First-principles data

When a Ga atom (bonded to 4 O; 3.30 Å from the defect) at an O vacancy holding one H (charge +1; as H on metal; the missing O was bonded to 2 Ga and 1 Zn; nearest metals Zn at 2.0 Å, Ga at 2.5 Å, Ga at 3.3 Å, In at 3.6 Å and In at 3.7 Å) in InGaZnO4 in a low-density amorphous state at 4.75 g/cm³ is calculated with r2SCAN (remark: not checked against measurements; a learned potential made the glass; includes a lasting rearrangement of the glass; without the cell's charged background, about 0.2 eV higher per unit of positive charge; with the core hole its sign may differ), the initial-state gallium 1s core-electron binding energy minus its mean value in the film without defects is 0.41 eV and the Ga 1s binding energy shift in the initial-state approximation, relative to the same atom without the defect is -0.05 eV.